Calculated properties

formula & space group & system & functional & remark & result \\
\hline
threefold-coordinated Ga with a dangling bond, bonded to two Sb and one O, near the interface of Al2O3 on the Ga-terminated GaSb(001) surface & - & 0.2 Å into the GaSb from interface 1, the upper cation-terminated (001) face of GaSb against Al2O3, total charge 0, reaction: Ga• + H2O → Ga-OH + H & RPBE & one path at one site in one model; more than one step, with one saddle converged; the released atom ends up bonded, not free; not checked against measurements & energy of the transition state relative to the neutral dangling bond alone and H2O in the gas 1.38 eV \\
monoclinic HfO2 & P21/c & In on Hf's site next to interstitial Cu, in its lowest form at each charge & r²SCAN & not checked against measurements & transition level above valence band (+2/+1) 0.54 eV; pressure coefficient of the transition level's height above the valence band (+2/+1) -1 meV/GPa; pressure coefficient of the transition level's depth below the conduction band (+2/+1) 6 meV/GPa \\
one-layer MoS2 bearing 5.7 added F atoms per nm² & - & recoil ejection of MoF6S2 from the surface, recoil group: whole MoF6S2, direction: outward normal, surface attachment: 1 Mo-S bond, depth of group's Mo below highest atom: 2.59 Å, cell: 1.40 nm², temperature: 0 K & RPBE on r2SCAN geometries & not checked against measurements & frozen-atom removal energy (to take neutral MoF6S2 far away with every atom frozen) 0.05 eV \\
amorphous gallium zinc oxide with an atomic Ga:Zn ratio of 1:5 & - & Ga atom (neighbours O at 1.82, 1.83, 1.87 and 1.90 Å; nearest metal Zn at 2.83 Å; 4.61 Å from the defect) at an O vacancy holding one H (charge 0; as H on metal; the missing O was bonded to 4 Zn; nearest metals Zn at 1.9 Å, Zn at 1.9 Å, Zn at 2.2 Å, Zn at 2.7 Å and Zn at 2.9 Å) & HSE06 on r2SCAN geometries & a learned potential made the glass; it may ionize in a larger cell; this form is never the stable one in HSE06 & net s spin on the atom (in its PAW sphere) 0.002 electrons; net p spin on the atom (in its PAW sphere) 0.002 electrons; net d spin on the atom (in its PAW sphere) 0.000 electrons \\
glassy GeSe2 & - & one H2O molecule, at the migration bottleneck of one glass model, centred 2.47 Å from the nearest atom before gas insertion, tightest contact 2.38 Å from guest H to host Se & r2SCAN+rVV10 & a learned potential made the glass; bonds of the glass change; a lower path may be missing; the top is approximate, as no saddle converged & length of the hop over the barrier 4.6 Å; largest net move of an atom of the glass in the hop over the barrier 1.5 Å; barrier of that single hop from its shallower side (at coarser settings) 0.21 eV; barrier of that single hop from its deeper side (at coarser settings) 0.56 eV \\
Ga3AlP4 & P-43m & Sc on Al's site, an ordered alloy & DD-RSH-CAM & - & only stable charge 0.00 e \\
amorphous phase of In-Ga-Zn-O with 1:3:2 cation stoichiometry & - & O atom (neighbours Ga at 1.83 Å (which has 4 O), Ga at 1.83 Å (4 O), Zn at 1.92 Å (4 O)), undefected host, quenched structure no. 8 & LAK ΔSCF on r2SCAN geometries & not checked against measurements; a learned potential made the glass & core-level O 1s binding-energy shift (relative to its element's mean in the defect-free film) 0.18 eV \\
amorphous indium zinc oxide with an atomic In:Zn ratio of 1:5 & - & O atom (bonded to 1 In and 3 Zn at 1.97 to 2.21 Å), undefected host, quenched structure no. 4 & r2SCAN with semicore states & such values missed their lab check; a learned potential made the glass & quadrupole coupling C_Q of ¹⁷O -2.28 MHz \\
amorphous gallium zinc oxide with an atomic Ga:Zn ratio of 1:2 & - & Zn atom (bonded to 4 O; 3.74 Å from the defect) at interstitial H (charge -1; as H on metal; nearest metals Zn at 1.7 Å, Zn at 1.8 Å, Zn at 1.9 Å, Zn at 2.6 Å and Zn at 3.3 Å) & r²SCAN & not checked against measurements; a learned potential made the glass; usually not the lowest form at this charge; without the cell's charged background, about 0.2 eV higher per unit of positive charge; with the core hole its sign may differ & initial-state Zn 1s binding-energy shift (relative to its element's mean in the defect-free film) -0.49 eV; initial-state Zn 1s binding-energy shift (relative to the same atom without the defect) -0.07 eV \\
4H-SiC & P6_3mc & mercury dopant on a silicon site (HgSi), 4H polytype, charge +1, spin 3/2, on the hexagonal site of Si, about C3v symmetry, nucleus: Si with 4 C at 1.86 to 1.88 Å, 1.86 Å from the atom with the most spin, mean of 3 alike, the higher in isotropic coupling's size of 2 such & HSE06 & the isotropic part lacks core polarization & principal ²⁹Si hyperfine value (smallest in size) 5.83 MHz; principal ²⁹Si hyperfine value (middle in size) 6.86 MHz; principal ²⁹Si hyperfine value (largest in size) 6.89 MHz \\
SiH2(NHtBu)2 adsorbed on Ge(100)-(2×1), with one OH and one H on each dimer, and every OH on the same side of the row & - & coverage 0.39 per nm², intact & r2SCAN+rVV10 & not checked against measurements; at best metastable, as a reacted form is lower in r2SCAN+rVV10 & adsorption energy (negative if bound) -0.98 eV \\
amorphous phase of In-Ga-Zn-O with 3:2:1 cation stoichiometry & - & O atom (bonded to 2 In and 2 Zn; to 2 In, 1 Ga and 2 Zn without the defect; 3.25 Å from the defect) at interstitial H (charge +1; as a hydroxyl; nearest metals In at 2.5 Å, Zn at 2.5 Å, Zn at 2.8 Å, In at 2.9 Å and In at 3.0 Å) & HSE06 on r2SCAN geometries & such values missed their lab check; a learned potential made the glass & quadrupole coupling C_Q of ¹⁷O -1.12 MHz \\
GaN & - & cadmium–magnesium complex (CdGa–MgGa), charge -1, spin 1/2, about Cs symmetry, nucleus: N with 2 Ga at 1.91 Å, 1 Mg at 2.05 Å and 1 Cd at 2.25 Å, with the most spin & DD-PBE0 on HSE06 geometries & - & isotropic ¹⁴N hyperfine coupling a 17.2 MHz; axial ¹⁴N hyperfine coupling b (A∥ = a + 2b) 29.0 MHz; quadrupole coupling eQVzz/h of ¹⁴N 4.61 MHz; net spin on the atom (in its Voronoi cell) 0.609 electrons \\
amorphous indium zinc oxide with an atomic In:Zn ratio of 5:1 & - & O atom (bonded to 3 In and 1 Zn; 3.14 Å from the defect) at an O vacancy with one H 4.1 Å away (charge +1; as H on metal; the missing O was bonded to 4 In; the metals nearest to the vacant site are In at 2.2 Å, In at 2.3 Å, In at 2.5 Å, In at 2.7 Å and Zn at 2.9 Å) & r²SCAN & such values missed their lab check; a learned potential made the glass & quadrupole coupling C_Q of ¹⁷O 2.52 MHz; field-gradient asymmetry η 0.47 \\
clean GaSb(110) & - & etch step *GaBr + HBr(g) → *GaBr-Br + H (on 1 Sb), where Br is shared with Ga (HBr splitting its H-Br bond; once the site has reacted with 1 HBr), computational cell spanning 1.58 nm² in the surface plane & r2SCAN+rVV10 & - & change in the cell's outward dipole (with the products adsorbed, from the surface before the step) -0.05 e Å \\
gas-phase ligand exchange Ir(Me-amd)(CO)2 + Al(CH3)3 → Ir(CH3)(CO)2 + Al(Me-amd)(CH3)2 & - & Me-amd: N,N'-dimethylacetamidinate & PBE0-D3(BJ)//ωB97X-D3(BJ) & not checked against measurements & reaction enthalpy at 298 K 29.1 kJ/mol \\
Ru(0001) (clean) & - & band of the antisymmetric N-C stretch of CH3 bonded to N (mixed with the rock of CH3 bonded to N; the higher in wavenumber of 2 such; 4 modes per cell) at the reacting site after the step Ta(NMe2)5 → Ta(NMe2)4* + NMe2*, cell covering 1.0 square nanometres & r2SCAN+rVV10 & such values missed their lab check in r2SCAN+rVV10; the product may have lower forms & harmonic wavenumber (intensity-weighted mean) 1161 cm-1 \\
SiHI2 adsorbed on Ru/Si-terminated CsCl-type RuSi(110) precovered with 3.1 PF3 per nm² & - & 0.97 nm² of surface per periodic cell & rev-vdW-DF2 & - & shortest bond from adsorbate I to surface Ru 2.80 Å; shortest bond from adsorbate Si to surface Ru 2.38 Å; longest I-Si bond length within the adsorbate 2.62 Å; Si-H bond length within the adsorbate 1.49 Å \\
Mo transport along the coincidence interface of Cu(111) with β-Si3N4(0001) & - & commensurate 9:1 interface supercell, rotated 0°, Si3N4 strained -0.3%/-0.3% & RPBE & the same calculation in r2SCAN missed its lab check; an idealized interface & activation energy including any defect formation (along [-101]) 1.70 eV; activation energy including any defect formation (along [1-21]) 1.70 eV; activation energy in the easiest direction minus the bulk's -0.17 eV; activation energy in the easiest direction minus the bulk's, plus the segregation energy -0.80 eV \\
beryllium-doped HfO2 in the polar Pca2_1 phase, Be on 3.12% of cation sites with compensating V_O on 1.56% of O sites & - & (111) thin film, in-plane biaxial strain -2%, one Hf31BeO63 quasirandom supercell, homogeneous ferroelectric switching with the path passing through the tetragonal polymorph & r2SCAN+rVV10 & the tetragonal structure is distorted & mean travel of the anions relative to the cations 0.561 Å; effective charge of an anion over its travel -1.97 e \\
amorphous In-Ga-Zn oxide (In:Ga:Zn = 1:4:1) & - & O atom (bonded to 1 In, 1 Ga and 1 Zn at 1.81 to 2.12 Å), defect-free, quenched sample 6 & r2SCAN with semicore states & such values missed their lab check; a learned potential made the glass & quadrupole coupling C_Q of ¹⁷O 5.39 MHz \\
interstitial fluorine impurity just beneath the (111) face of palladium & - & least strongly bound atom of the F adlayer (10.1 nm⁻², 6 per cell), lowest-energy site at a depth of 2.15 to 4.3 Å, other adatoms remaining on the surface & rev-vdW-DF2 & metastable, as a structure with a displaced host atom lies over 1 eV lower & largest displacement of a host atom (in the cell, from all its F atoms together) 0.91 Å; strain energy of the host lattice (in the cell, from all its F atoms together) 2.55 eV \\
NH2 on Al/Co-terminated CoAl(110) with 6.6 preadsorbed Al(CH3) per nm² & - & 0.91 nm² of surface per periodic cell & optB88-vdW//rev-vdW-DF2 & the same calculation in rev-vdW-DF2 missed its lab check on clean surfaces; the layer rearranges into a higher form than its reference, and a lower one may exist & formation energy (against NH3(g) and H2(g)) 0.09 eV; change in adsorption energy from the clean surface (positive if weaker) 0.75 eV \\
glassy MgSiO3 & - & one triplet O2 molecule, energetically preferred site in one glass model, centered 2.33 Å from the nearest atom of the unperturbed network, closest approach O–O at 2.63 Å & PBE0-D3(BJ) on r2SCAN+rVV10 geometries & not checked against measurements; a learned potential made the glass; the search can miss sites where the gas takes an electron or reacts & solution energy (from the free gas, negative if bound) 0.30 eV \\